First-principles data

## gaseous Co(C2Me2)(CO)(NO), name: (2-butyne)(carbonyl)(nitrosyl)cobalt
G0W0@ωB97X-D3(BJ)//ωB97X-D3(BJ) results
remark: not checked against measurements; spin-contaminated
ionisation energy of occupied level 31, counted from the highest, degenerate levels grouped: 22.3 eV
ionisation energy of occupied level 32, counted from the highest, degenerate levels grouped: 23.9 eV
ionisation energy of occupied level 33, counted from the highest, degenerate levels grouped: 25.3 eV
ionisation energy of occupied level 34, counted from the highest, degenerate levels grouped: 34.9 eV
ionisation energy of occupied level 35, counted from the highest, degenerate levels grouped: 35.9 eV